DFT results

r2SCAN meta-GGA predicts that a silver interstitial in α-quartz SiO2 (spin magnetic moments of 1 and 0 μB in charge states +2 and +1, respectively) (remark: one charge would lose its carrier to a band) has a ΔQ (+2/+1) of 2.72 amu^½ Å and a largest atom displacement on changing charge state, +2/+1 of 0.18 Å.

harmonic transition-state theory on RPBE//rev-vdW-DF2 gives the reaction SiCl3N(CH3)2* → SiCl2N(CH3)2* + Cl* on Si-terminated tetragonal MoSi2(112) (remark: the saddle is mainly another motion than the bond's breaking) a log10 of the reverse rate constant in s⁻¹ at 300 °C, per site at unit coverages of -6.9 and a log10 γ at 300 °C, γ = reaction probability per gas-surface collision of -18.5.

RPBE predicts that the W adatom on Si/W-terminated W5Si3-type W5Si3(101) (non-reconstructed surface) (remark: the same calculation in r2SCAN missed its lab check on pure metals' adatoms; its lowest form is W on Si's site plus Si adatom; a lower path may exist; uses lower magnetic states in which it wasn't relaxed; another, rearranged cut of this plane is lower; this ideal face wouldn't be stable in equilibrium; the path runs obliquely to this direction) has a migration energy barrier in the [-1-11] direction of 1.91 eV, an Arrhenius activation energy for diffusion (formation + migration) in direction [-1-11], stoichiometric material at 300 °C of 2.65 eV, a barrier height for diffusion in the [-1-11] direction (lowest metastable state on the path taken as zero) of 1.84 eV, a saddle-point energy for hopping along [-1-11], referenced to the unreconstructed defect of 1.84 eV, a diffusion barrier Em perpendicular to [-1-11] of 1.92 eV and a diffusion activation energy Q = E_f + Em across [-1-11], stoichiometric crystal at 300 °C of 2.66 eV.

DFT-LDA gives polar o-phase (Pca21) HfO2 containing uncompensated O vacancies at a site concentration of 1.56% ((001) layer strained +2% along both in-plane axes, Hf32O63 cell, single ferroelectric domain, long axis labeled 1, polarized along axis 3 relative to the fluorite structure) (remark: not checked against measurements) an e33 piezoelectric coefficient of -2.15 C m⁻², an e31 piezoelectric coefficient of -2.07 C m⁻², an e32 piezoelectric coefficient of -1.55 C m⁻², an e15 piezoelectric coefficient of -0.40 C m⁻² and an e24 piezoelectric coefficient of 0.56 C m⁻².

rev-vdW-DF2 predicts that AlH2(N(CH3)2) on Al3Ti(110), Al termination (remark: this method missed its lab check; some starts fell apart, so it may be short-lived) has an adsorption energy ΔE_ads (exothermic negative) of -2.26 eV and a formation energy referenced to solid Al and gas-phase CH4, NH3 and H2 of 0.11 eV.

r2SCAN+rVV10 predicts that tetragonal (P42/nmc) Hf0.5Zr0.5O2 with Ce on 12.5% of the cation sites (clamped to the polar phase's (111) plane at +2% biaxial strain, in its own lowest orientation, one quasi-random Hf14Zr14Ce4O64 cell) (remark: the tetragonal cell is distorted, and is tetragonal only on average) has a cell volume divided by the number of cation sites of 34.78 Å³ and a (σxx + σyy)/2 with z along the plane normal, tensile positive of 2.5 GPa.

HSE06 hybrid DFT gives a defect pair of a nitrogen-on-carbon substitution and the silicon vacancy in 3C-SiC (3C polytype, charge 0, spin 3/2, about C3v symmetry, nucleus: C with 4 Si at 1.88 to 1.90 Å, 2.91 Å from the atom with the most spin, mean of 6 alike) (remark: a state with opposed spins is lower; not HSE06's ground state) an isotropic ¹³C hyperfine coupling constant of 6.11 MHz, a b(¹³C) (where A∥ = a + 2b) of 1.51 MHz, a net unpaired spin inside the atomic Voronoi polyhedron of 0.040 electrons, a local s-channel spin population (PAW-sphere projection) of 0.003 electrons and a p-orbital spin population in the atom's PAW sphere of 0.022 electrons.

r2SCAN ΔSCF on r2SCAN+rVV10 geometries gives a surface Ta atom (bonded to 5 N, and to C of the adsorbate; 0.6 Å below the adsorbate-free surface's top heavy atom; one of 2 alike) beside intact adsorbed hexafluoroacetylacetone (enol) on TaN(100) (cubic, clean, distorted) (surface coverage 0.65 nm⁻²) (remark: its lab check passed, but had no case like this; the thin slab distorts; the surface is metastable, as it has a lower form; the slab is probably too thin, so it may be 0.4 eV off; its calibration, in a metal, may not carry over) a Ta 4f7/2 BE (vs. EF, one-point calibration to experiment) of 23.81 eV.

LAK on r2SCAN geometries predicts that a Zn atom (bonded to 5 O; 3.86 Å from the defect) at an O vacancy (charge +2; the missing O was bonded to 4 Zn; nearest metals Zn at 2.2 Å, Zn at 2.3 Å, Zn at 2.5 Å, Zn at 2.6 Å and Zn at 2.7 Å) in a-In–Ga–Zn–O with cation ratio In:Ga:Zn = 1:3:6 (remark: such values missed their lab check; a learned potential made the glass) has a ⁶⁷Zn quadrupole coupling constant (C_Q) of -20.7 MHz.

HSE06 hybrid DFT predicts that an aluminum self-interstitial in wurtzite AlN (minimum-energy configuration at every charge state) (remark: not checked against measurements) has a relaxation volume of the defect with charge 0 of 19.3 Å³, a formation energy sensitivity to equibiaxial tensile strain in the (001) plane for the defect with charge 0, ∂E_form/∂ε of -67 meV/%, a strain derivative of the defect formation energy for uniaxial stress along [100] (tensile strain positive), charge state 0, minimum over defect orientations of -61 meV/% and a dE_f/dε for uniaxial stress ∥ [100] (ε > 0 in tension, q = 0, max. over orientations) of -6 meV/%.

r2SCAN+rVV10 predicts that Si(nPr)Cl3 adsorbed on amorphous Al2O3 with 7.2 OH per nm² (adsorbed without dissociation, 0.90/nm²) (remark: one small patch, and a learned potential made the glass; the surface is metastable, as it has a lower form; at best metastable, as a reacted form is lower in r2SCAN+rVV10; a bond of the surface opens) has a shortest bond length between an Si atom of the adsorbate and an O atom of the surface of 1.73 Å, a shortest H···Cl hydrogen-bond distance (surface O-H donor) of 2.21 Å, a largest change in d(Si–Cl) from the free to the adsorbed molecule of 0.332 Å and a largest change in d(Si–C) from the free to the adsorbed molecule of 0.021 Å.

DD-PBE0 gives F at an interstitial site in low-density amorphous InGaZnO4, ρ = 4.75 g cm⁻³ (fluoride site at q = -1, F–Zn bond lengths 2.00 and 2.07 Å, Fermi level at the CBM, referenced to ½F2) (remark: a learned potential made the glass; not checked against measurements; one site in one model) a formation energy at charge -1 of -4.00 eV.

PBE0-D3(BJ)//ωB97X-D3(BJ) predicts that the ionizing collision of an electron with a free TeF4 molecule producing TeF3 + F⁺ + 2e (remark: not checked against measurements) has a thermodynamic energy threshold E_thr at 0 K of 21.65 eV.

ωB97M-V/SMD//B3LYP-D4 gives the Si–O bond-breaking step in the wet etching of SiO2 (modeled by the Si(OSiH3)2(OH)-OSiH3 cluster) by aqueous HF with H3PO4 (explicit solvation by 3 extra waters, 1 molar etchant in preassociated form, associative channel) (remark: this method missed its lab check) a gas-phase ΔEel part of the activation Gibbs energy at 25 °C of -67.7 kJ/mol, a continuum solvation contribution to the Gibbs energy of activation at 25 °C of 50.1 kJ/mol, a ZPE correction to the activation free energy at 25 °C of 14.4 kJ/mol, a thermal enthalpy term ΔH‡_therm of the Gibbs energy of activation at 25 °C of -4.5 kJ/mol and a −TΔS contribution to ΔG‡ at 25 °C of 69.0 kJ/mol.

B2GP-PLYP-D3(BJ)//ωB97X-D3(BJ) predicts that the gas-phase dissociative ionization e⁻ + TaCl5(NHMe2) → TaCl4(NHMe2)⁺ + Cl + 2 e⁻ (remark: not checked against measurements) has a thermodynamic energy threshold E_thr at 0 K of 10.23 eV.

r2SCAN+rVV10//rev-vdW-DF2 predicts that the reaction Ni(Me-amd)2(g) + 3 SiH2Cl2(g) → NiSi(s) + 2 CH3NC(CH3)NCH2(g) + 2 SiHCl3(g) + 3 H2(g) (Me-amd: N,N'-dimethylacetamidinate) (remark: this method missed its lab check, putting depositions too far uphill) has an electronic reaction energy ΔEr of 0.91 eV, a Gibbs free energy of reaction at 200 °C and 1 bar partial pressure of each gas of -1.21 eV, a Gibbs free energy of reaction at 300 °C and 1 bar partial pressure of each gas of -1.57 eV and a Gibbs free energy of reaction at 400 °C and 1 bar partial pressure of each gas of -1.94 eV.

r2SCAN on r2SCAN+rVV10 geometries gives a slab model of the antipolar orthorhombic Pbca HfO2 (011) surface (free-standing, 8 cation layers) (clean slab, indexed to a 10.0 × 5.2 × 5.0 Å bulk cell) (remark: not checked against measurements) a γ_surf (mean of both faces) of 1.92 J m⁻², an E_rel (reference: bulk monoclinic P21/c) of 585.9 meV per cation, an E(parent bulk) − E(monoclinic P21/c bulk) of 44.1 meV per cation and a magnitude of the vacuum-level step across the film of 0.00 eV.

r2SCAN+rVV10//rev-vdW-DF2 predicts that splitting of chemisorbed SiH3F into adsorbed SiH3 and a fluorine adatom on Si-terminated WSi2(112) with the tetragonal structure (remark: not checked against measurements) has a reaction energy with each species adsorbed separately of -1.39 eV.

ωB97M-V//ωB97X-D3(BJ) gives gaseous FeCpH(CO)2⁻ (doublet, anion of: dicarbonyl(cyclopentadienyl)hydridoiron) a ΔE_elec (quartet − doublet) of 0.56 eV.

rev-vdW-DF2//r2SCAN+rVV10 predicts that Cl2 adsorbed on the clean m-ZrO2(-111) surface (adsorbed without dissociation, 0.75/nm²) (remark: not checked against measurements; at best metastable, as a reacted form is lower in r2SCAN+rVV10) has an adsorbate binding energy Eb (more negative = stronger binding) of -0.66 eV.

r2SCAN meta-GGA predicts that an O atom (bonded to 1 In and 2 Ga at 1.82 to 2.25 Å) in a-In–Ga–Zn–O with cation ratio In:Ga:Zn = 2:2:1 (non-defective cell, melt-quench realization 7) (remark: such values missed their lab check; a learned potential made the glass) has a ¹⁷O NMR quadrupolar coupling parameter C_Q of 4.44 MHz and an EFG tensor asymmetry of 0.77.

PBE0-D3(BJ)//ωB97X-D3(BJ) gives gaseous Si(CF3)3 (name: tris(trifluoromethyl)silicon) (remark: this method's mean absolute error is over its lab check's limit) an adiabatic EA of 3.38 eV.

harmonic transition-state theory on RPBE//rev-vdW-DF2 predicts that the reaction Al(dmap)(CH3)* → Al(dmap)* + CH3* on Al-terminated θ-CuAl2(001) (dmap: 1-dimethylamino-2-propoxide) has a log10(kf/s⁻¹) at 200 °C of 4.9, a log10(kf/s⁻¹) at 300 °C of 6.1, a log10(kf/s⁻¹) at 400 °C of 7.0 and a log10 of the reverse rate constant in s⁻¹ at 300 °C, per site at unit coverages of 7.3.

RPBE ΔSCF on r2SCAN+rVV10 geometries predicts that an O atom (in MoO2; bonded to Mo, and to Ru of the surface) of the adsorbed product of the step MoO2Cl* → MoO2* + Cl* (earlier: MoO2Cl2 dissociates at its bond to Cl) on bare Ru(0001) slab (surface coverage 0.99 nm⁻²) (remark: not checked against measurements; the product may have lower forms) has an O 1s binding energy shift relative to O bonded to Mo in gas-phase MoO2Cl2 (work function of the adsorbate-free surface added) of -3.87 eV.

rev-vdW-DF2//r2SCAN+rVV10 predicts that the etch step (*Ge)2(*SiH)SiF + HF(g) + H2O(g) → (*Ge)(*SiH)SiF2 + *GeH + H2O(g) (HF breaking the Si-Ge back bond, with H2O as the proton's relay; Ge in place of two of the site's Si neighbours) on H-terminated Si(100)-(2×1), one H per dimer atom (surface area of 1.18 nm² per cell) (remark: r2SCAN+rVV10 missed its lab check on barriers; a higher saddle may lie on the way; the saddle covers only a later part of the step) has an activation energy from the adsorbed state of 1.00 eV and a TS energy relative to separated reactants of 0.22 eV.

RPBE gives cubic TiN (Fm-3m) (stretched along [111] with all other stress components relaxed to a constant 8 GPa hydrostatic pressure, stress and strain in excess of their hydrostatic values) a true tensile stress at 15% strain of 57.2 GPa and a true tensile stress at 17.5% strain of 65.1 GPa.

CCSD(T)//ωB97X-D3(BJ) predicts that the gas-phase dissociative electron attachment e⁻ + BMe2Cl → BMeCl⁻ + CH3 (remark: not checked against measurements) has a thermodynamic energy threshold E_thr at 0 K of 3.74 eV.

r2SCAN on r2SCAN+rVV10 geometries predicts that a C atom (bonded to 3 H and C; one of 4 alike) of intact adsorbed SiH2(NEt2)2 on clean C54 TiSi2(001) surface (surface coverage 0.64 nm⁻²) (remark: the thin slab distorts; the surface is metastable, as it has a lower form; partly dissociated, with a bond stretched by over 18%) has a ground-state partial charge on C from Bader analysis of 0.03 e, a final-state Bader charge of C, including the core-hole charge of -1.10 e, a Bader electron gain ΔN of the adsorbate in response to core ionization (overestimates the transferred charge) of 0.49 and a range of initial-state C 1s core-level shifts among like atoms (max − min) of 0.13 eV.

r2SCAN+rVV10 gives CO adsorbate on the (110) face of fluorinated rutile TiO2, 5.2 terminal F/nm² and 5.2 bridging F/nm² (adsorbed without dissociation, 0.87/nm²) (remark: not checked against measurements; depends on the slab's thickness; the surface is metastable, as it has a lower form) an adsorbate binding energy Eb (more negative = stronger binding) of -0.14 eV.

DFT-LDA gives perovskite CaTiO3 ((111) film at +2% biaxial strain, space group Pc, pseudocubic axes a ≤ b ≤ c, single domain at 0 K and fixed strain) (remark: the same calculation in r2SCAN+rVV10 missed its lab check; the cell is polar, so this may be a frozen ferroelectric's response; r2SCAN+rVV10 overestimates undoped CaTiO3's permittivity) a lowest eigenvalue of ε(0) of 207, a second-largest eigenvalue of the total (electronic + ionic) dielectric tensor of 233 and a static dielectric constant κ along the highest-permittivity principal axis of 289.

r2SCAN with semicore states predicts that an O atom (bonded to 1 Ga and 2 Zn at 1.81 to 1.97 Å) in amorphous gallium-zinc oxide (1:2 Ga:Zn) (non-defective cell, melt-quench realization 1) (remark: such values missed their lab check; a learned potential made the glass; the sign means little, as η is near 1) has a ¹⁷O NMR quadrupolar coupling parameter C_Q of 4.29 MHz.

r2SCAN-D4//ωB97X-D3(BJ) gives the gas-phase dissociative ionization e⁻ + Zr(CH2SiMe3)Cl3 → ZrCl3⁺ + CH2SiMe3 + 2 e⁻ (remark: not checked against measurements) a thermodynamic energy threshold E_thr at 0 K of 10.78 eV.